formula  symmetry  case  theory  remark  result
ordered GeSe0.25Te0.75  P2/c  -  r2SCAN meta-GGA  -  volume per atom 26.6 Å³ per atom
ordered Cd0.2Hg0.6Zn0.2Te  Cm  neutral vacant Hg site (VHg) (site 1 of 3), 30-atom cell  HSE06 hybrid DFT  doubtful: the run may have ended in a false, metastable or unconverged electronic or spin state  calculated widest gap in the density of states around E_F 0.627 eV; calculated HOMO-LUMO gap 0.000 eV
BiCu2KCl6  R-3  neutral vacant K site (VK), 40-atom cell  r2SCAN meta-GGA  -  net μ_spin per cell 1 Bohr magnetons; maximum atom-resolved spin moment 0.116 Bohr magnetons
Ge2SbS3  P-1  neutral vacant S site (VS) (next to 1 Ge and 2 Sb), 36-atom cell  r2SCAN+SOC  -  density of states within about 0.4 eV of the Fermi energy 0.198 states/eV per atom
ordered Hf0.25Zr0.75Se2  R-3m  2D sheet, 2 layers  r2SCAN+D3(BJ)  -  harmonic mean of the directional hole effective masses 0.200 m0
ordered Si4Sn0.5Ge2.5C  Fmm2  -  DFT (PBEsol)  -  E_form 0.30 eV per atom
In3Y  C2/m  -  r2SCAN meta-GGA  -  density of states within about 0.4 eV of the Fermi energy 0.394 states/eV per atom
ordered ZnS0.75Se0.25  P6_3mc  Bi substituting for Se (BiSe), 1 in 6  r2SCAN+rVV10  doubtful: the moment doesn't fit the electron count, so bands are partly filled on this k-mesh  calculated widest gap in the density of states around E_F 0.712 eV; calculated HOMO-LUMO gap 0.000 eV
Al2PtBa  R3m  (11-20) face, 6.5 Å film  optB88-vdW  -  E_vac − E_F 3.19 eV
Cs3SbTe3  R3m  -  r2SCAN meta-GGA  -  lattice parameter along the a axis 12.24 angstrom; c-axis lattice parameter 7.846 angstrom
InPt2Ba  P6_3/mmc  (10-10) face, 8.0 Å film  r2SCAN meta-GGA  doubtful  density of states within about 0.2 eV of the Fermi energy 0.595 states/eV per atom
Pd2Co5Fe  P3m1  -  DFT (PBEsol)  -  density of states within about 0.2 eV of the Fermi energy 0.947 states/eV per atom; spin polarization ratio near the Fermi energy -57.58 %; Hill shear modulus 61.20 GPa; VRH Young's modulus 168.1 GPa; C11 356.6 GPa; C12 184.5 GPa
IrF4  Fdd2  (0 1 0) face, 14.3 Å film  DFT (PBEsol)  -  net magnetization 0.33 μB/atom
AgAuLa6  C2/m  -  r2SCAN meta-GGA  -  density of states within about 0.4 eV of the Fermi energy 1.246 states/eV per atom
Zn5Hf4Sc  P4/mmm  (1 0 1) face, 9.6 Å film  r2SCAN meta-GGA  -  E_vac − E_F 3.89 eV
Mo3S2Se4  Cm  2D sheet, 1 layer  rVV10  doubtful  EA 3.95 eV
perovskite NiKF3  -  neutral vacant Ni site (VNi), 40-atom cell  r2SCAN meta-GGA  -  mean outward NN displacement Δr around the defect 0.185 angstrom; greatest distance moved by any host atom 0.185 angstrom
PtRu2Ta  P4/mmm  neutral Ta-on-Pt antisite defect (TaPt), 32-atom cell, from the pure elements  HSE06 hybrid DFT  doubtful: it includes the strain energy of another functional's geometry  defect formation enthalpy ΔH_f 1.77 eV
ordered NbW0.5Mo0.5S4  Pm  Bi substituting for Nb (BiNb) (site 1 of 2), 1 in 4  GFN1-xTB (tight binding)  doubtful: it relaxed to a cell whose proportions differ from the given one's by over 8%  density of states within about 0.4 eV of the Fermi energy 0.617 states/eV per atom
CdPbSeTe  R3m  neutral Te-on-Pb antisite defect (TePb), 28-atom cell  DFT (PBEsol)  -  mean outward NN displacement Δr around the defect -0.138 angstrom; greatest distance moved by any host atom 0.194 angstrom
IrIn6Se2S  P1  Br substituting for Se (5-fold site), 1 in 6  r2SCAN meta-GGA  doubtful: the average over energy may be far from the value at the Fermi level itself, and can even change the other way  density of states within about 0.4 eV of the Fermi energy 0.149 states/eV per atom
Au2Nb3  -  (110)-oriented slab, about 10 Å thick, with Ta for the outermost Nb  DFT (PBEsol)  -  average nearest-neighbour interatomic distance 2.749 angstrom; out-of-plane distance between the outermost atoms 7.320 angstrom; shortest interatomic distance between a substituted site and the remainder of the film 2.681 angstrom
GaIn5Se3S3  Cm  2D sheet, 2 layers  r2SCAN+D3(BJ)-ATM  doubtful  E_vac − E_VBM 6.05 eV
Ga10NiCoSc2  P4/mmm  neutral Sc-on-Ga antisite defect (ScGa) (next to 2 Co, 7 Ga and 2 Sc), 28-atom cell  r2SCAN meta-GGA  -  mean outward NN displacement Δr around the defect 0.036 angstrom; greatest distance moved by any host atom 0.150 angstrom